r2SCAN+D3(BJ)-ATM run on Cd1 Hg2 S4 Zn1 (I4̄2m, no. 121), Sb-for-S substitution (SbS), site fraction 1/16 (remark: doubtful) finished: total magnetic moment per cell = 0.331 μ_B, largest single-site spin moment (m_max) = 0.084 μ_B